DFT results

r2SCAN+rVV10 predicts that Pm-3n Nb3Au(100)/Cmcm Zr3AlN(021) has a work per unit area to separate the interface into two free surfaces of 3.94 J/m², a minimum distance across the interface d_min of 2.50 Å and a contact potential difference of 0.521 eV. r2SCAN+rVV10 gives a film of Bi(0001) on B2O3(01−11) (trigonal boria structure) an interface distance d_int of 3.04 Å.